GeS2 (P42/nmc), sheet, 4 layers | PBE+D3(BJ) | electron affinity: 4.4 eV
Mn2STe (R3m), (11-20) surface, 4.2 Å film | GGA-PBEsol | electron affinity: 4.5 eV